DFT results

## a single Ir adatom at an A step (with a square microfacet), with In in every second site of its edge, of Ir(111)
transition-state theory on r²SCAN+rVV10 results
remark: this method missed its lab check on barriers; the adatom is metastable, as it's lower once it enters or rearranges the surface; the added element's arrangement is assumed; the prefactor is assumed, and may be tenfold off; only a scale, as the barrier is under 3 kT
rate per path of descending the step by exchange (250 °C): 2.4e+11 s⁻¹
rate per path of descending the step by exchange (400 °C): 4.1e+11 s⁻¹

## HfCl4 adsorbed on a free sheet of graphene, coverage 0.77 per nm², intact
r²SCAN+rVV10 results
shortest nonbonded distance from adsorbate Hf to surface C: 4.08 Å
largest change in Hf-Cl bond length on adsorption: 0.003 Å